crystal  space group  case  method  remark  result
otherwise H-passivated Si(001)-(2×1) surface  -  band of the rock of GeH3 bonded to Ge (2 modes per cell) at the reacting site before the step GeH3* → GeH* + H2(g) (at the two atoms of one dimer (Ge-GeH3 and Ge-H)), A_cell = 2.4 nm²  GGA-PBEsol  -  harmonic band position averaged over modes with intensities as weights 438 cm⁻¹
α-quartz SiO2  P3221  interstitial C, charge -1, C1 symmetry, local vibrational mode: the 2nd highest of 2, an asymmetric Si-C-Si stretch, in a phonon gap  PBEsol at r2SCAN's lattice  its lab check passed, but had no case like this  harmonic vibrational frequency 988 cm⁻¹